Crystal & Space group & Case & Functional & Result \\
\hline
Pb$_{2}$Sc$_{2}$O$_{5}$ & P4/mmm & constrained to the Ba$_{2}$Sc$_{2}$O$_{5}$ lattice & hybrid DFT (HSE06) & ⟨d$_{NN}$⟩ 2.225 Å; mean radius of the first coordination shell around the lead site 2.926 Å \\
MgNiGa & I4mm & on the lattice of MgPdGa & DFT (PBEsol) & ⟨d$_{NN}$⟩ 2.581 Å; mean distance d$_{avg}$ of the 14 nearest atoms from the Ni site 2.905 Å \\
SnSi$_{7}$C$_{3}$Ge$_{5}$ & R3m & strained +0.75% in shear between [1-100] and [11-20] & DFT (r2SCAN) & ⟨d$_{NN}$⟩ 2.135 Å; distance from silicon to the closest atom in its first coordination shell 1.889 Å; distance from silicon to the furthest atom in its first coordination sphere 2.376 Å \\
VS & P6$_{3}$mc & ↑↓↑↓ spin order & DFT (PBEsol) & ⟨d$_{NN}$⟩ 2.294 Å \\
m-ZrO$_{2}$ & - & -4.5% axial strain along [001] at fixed cross-section & DFT (r2SCAN) & ⟨d$_{NN}$⟩ 2.072 Å; distance from oxygen to the closest atom in its first coordination shell 2.044 Å; distance from oxygen to the furthest atom in its first coordination sphere 2.200 Å \\
CoFe$_{6}$ & R-3m & constrained to the CoCu$_{6}$ lattice & DFT (PBEsol) & ⟨d$_{NN}$⟩ 2.484 Å; mean distance d$_{avg}$ of the 12 nearest atoms from the Fe site 2.516 Å \\
Ti$_{3}$Ni$_{4}$Ge$_{2}$Si$_{2}$ & Immm & (001) plane strained biaxially by +2%, remaining dimensions unchanged & DFT (r2SCAN) & ⟨d$_{NN}$⟩ 2.419 Å; distance from silicon to the closest atom in its first coordination shell 2.325 Å; distance from silicon to the furthest atom in its first coordination sphere 2.328 Å \\
Fe$_{3}$CoNi$_{2}$ & C2/m & constrained to the Fe$_{3}$CoPd$_{2}$ lattice & DFT (PBEsol) & ⟨d$_{NN}$⟩ 2.575 Å; mean distance d$_{avg}$ of the 12 nearest atoms from the Ni site 2.599 Å \\
Ni3Co2 & Cmmm & on the lattice of Rh3Co2 & DFT (PBEsol) & ⟨d$_{NN}$⟩ 2.451 Å; mean radius of the first coordination shell around the nickel site 2.647 Å \\
CrMo2C2 & R-3m & on the lattice of VMo2C2 & DFT (r2SCAN) & ⟨d$_{NN}$⟩ 2.099 Å; mean distance d$_{avg}$ of the 6 nearest atoms from the Cr site 2.101 Å \\
VNi$_{2}$Zn$_{3}$ & P4/mmm & constrained to the NbNi$_{2}$Zn$_{3}$ lattice & DFT (r2SCAN) & ⟨d$_{NN}$⟩ 2.545 Å; mean distance d$_{avg}$ of the 12 nearest atoms from the V site 2.752 Å \\
monoclinic Ga$_{2}$S$_{3}$ & - & strained +1.12% in shear between [001] and [010] & hybrid DFT (HSE06) & ⟨d$_{NN}$⟩ 2.245 Å; distance from sulfur to the closest atom in its first coordination shell 2.199 Å; distance from sulfur to the furthest atom in its first coordination sphere 2.337 Å \\
ordered Cs$_{0.5}$Rb$_{1.5}$PBr$_{5}$ & Pmm2 & constrained to the CsRb$_{3}$P$_{2}$Cl$_{10}$ lattice & DFT (r2SCAN) & ⟨d$_{NN}$⟩ 2.709 Å; mean radius of the first coordination shell around the bromine site 2.501 Å \\
Ru$_{6}$In$_{5}$Sn & Cmmm & (001) plane strained biaxially by +2%, remaining dimensions unchanged & DFT (r2SCAN) & ⟨d$_{NN}$⟩ 2.789 Å; distance from tin to the closest atom in its first coordination shell 2.772 Å; distance from tin to the furthest atom in its first coordination sphere 2.783 Å \\
Pb5CdSn2S8 & Cm & on the lattice of Pb5CdSn2Se8 & DFT (r2SCAN) & ⟨d$_{NN}$⟩ 2.681 Å; mean distance d$_{avg}$ of the 6 nearest atoms from the S site 3.070 Å \\
ordered Mg$_{0.5}$Cd$_{0.5}$S$_{0.5}$Se$_{0.5}$ & R3m & constrained to the MgZnSSe lattice & DFT (r2SCAN) & ⟨d$_{NN}$⟩ 2.424 Å; mean distance d$_{avg}$ of the 4 nearest atoms from the Cd site 2.496 Å \\
Mn$_{3}$GeTe$_{4}$ & I-42m & constrained to the Cu$_{3}$GeTe$_{4}$ lattice & DFT (r2SCAN) & ⟨d$_{NN}$⟩ 2.566 Å; mean distance d$_{avg}$ of the 4 nearest atoms from the Mn site 2.564 Å \\
Zr2V2PtSe10 & P3m1 & on the lattice of Zr2Sn2PtSe10 & r2SCAN+rVV10 & ⟨d$_{NN}$⟩ 2.618 Å; mean distance d$_{avg}$ of the 6 nearest atoms from the V site 2.584 Å \\
As₂Ga₂S₃Te₃ & R3m, rhombohedral & at the lattice parameters of Sb₂Ga₂S₃Te₃ & r2SCAN+rVV10 & ⟨d$_{NN}$⟩ 2.695 Å; mean distance d$_{avg}$ of the 6 nearest atoms from the As site 2.781 Å \\
CuAuLi8 & I41/a & +1% biaxial strain in the (001) plane, other dimensions held & DFT (r2SCAN) & ⟨d$_{NN}$⟩ 2.741 Å; distance from gold to the closest atom in its first coordination shell 2.792 Å; distance from gold to the furthest atom in its first coordination sphere 2.823 Å \\
Nb$_{3}$W$_{3}$Ga$_{2}$ & R32 & (11-20) plane strained biaxially by +1.5%, remaining dimensions unchanged & DFT (r2SCAN) & ⟨d$_{NN}$⟩ 2.623 Å; distance from tungsten to the closest atom in its first coordination shell 2.546 Å; distance from tungsten to the furthest atom in its first coordination sphere 3.194 Å \\
Sr3Y2MoO9 & P-3m1 & on the lattice of Ba3Y2MoO9 & hybrid DFT (HSE06) & ⟨d$_{NN}$⟩ 2.181 Å; mean distance d$_{avg}$ of the 12 nearest atoms from the Sr site 3.023 Å \\
Ir$_{7}$Ni$_{5}$ & Pmm2 & constrained to the Co$_{7}$Ni$_{5}$ lattice & DFT (PBEsol) & ⟨d$_{NN}$⟩ 2.383 Å; mean distance d$_{avg}$ of the 12 nearest atoms from the Ir site 2.471 Å \\
Fe$_{6}$InGe & P4/mmm & strained +3% in shear between [110] and [001] & DFT (PBEsol) & ⟨d$_{NN}$⟩ 2.524 Å; distance from iron to the closest atom in its first coordination shell 2.494 Å; distance from iron to the furthest atom in its first coordination sphere 2.689 Å \\
Ta$_{4}$RhFe$_{3}$ & P4/mmm & strained +1.5% in shear between [100] and [001] & DFT (PBEsol) & ⟨d$_{NN}$⟩ 2.621 Å; distance from iron to the closest atom in its first coordination shell 2.604 Å; distance from iron to the furthest atom in its first coordination sphere 2.702 Å \\
PtAg$_{3}$ & Pm-3m & strained +3.6% in shear between [001] and [110] & DFT (r2SCAN) & ⟨d$_{NN}$⟩ 2.831 Å; distance from platinum to the closest atom in its first coordination shell 2.831 Å; distance from platinum to the furthest atom in its first coordination sphere 2.904 Å \\
Sn2PtTe6 & P-3m1 & -3.6% biaxial strain in the (10-10) plane, other dimensions held & r2SCAN+rVV10 & ⟨d$_{NN}$⟩ 2.843 Å; distance from tellurium to the closest atom in its first coordination shell 2.684 Å; distance from tellurium to the furthest atom in its first coordination sphere 3.453 Å \\
Cs$_{4}$CrGeBr$_{12}$ & R-3m & +3% axial strain along [0001] at fixed cross-section & DFT (PBEsol) & ⟨d$_{NN}$⟩ 2.757 Å; distance from chromium to the closest atom in its first coordination shell 2.456 Å; distance from chromium to the furthest atom in its first coordination sphere 2.456 Å \\
Li2SiSeO6 & R3 & on the lattice of Li2SiTeO6 & hybrid DFT (HSE06) & ⟨d$_{NN}$⟩ 1.854 Å; mean distance d$_{avg}$ of the 6 nearest atoms from the Se site 1.817 Å \\
Rb$_{2}$TlAs & Amm2 & constrained to the Cs$_{2}$TlAs lattice & DFT (r2SCAN) & ⟨d$_{NN}$⟩ 3.305 Å; mean distance d$_{avg}$ of the 15 nearest atoms from the Rb site 4.287 Å \\
WPtSe$_{2}$Te$_{2}$ & - & sheet & DFT (PBEsol) & ⟨d$_{NN}$⟩ 2.537 Å; geometric thickness (center to center of the outermost atoms) 3.515 Å; lattice parameter along the a axis 3.492 Å; cell length b 6.477 Å; mean distance d$_{avg}$ of the 8 nearest atoms from the W site 2.722 Å \\
Ca$_{2}$CrO$_{4}$ & I4/mmm & strained +1.5% in shear between [110] and [001] & DFT (r2SCAN) & ⟨d$_{NN}$⟩ 2.002 Å; distance from chromium to the closest atom in its first coordination shell 1.846 Å; distance from chromium to the furthest atom in its first coordination sphere 1.969 Å \\